{"compound": "monoclinic Hg₂SO₄", "space_group": "P2/c", "measured": "formation enthalpy = -741.99 kJ/mol (298 K)", "method": "r2SCAN", "formation energy [eV/atom]": -1.05}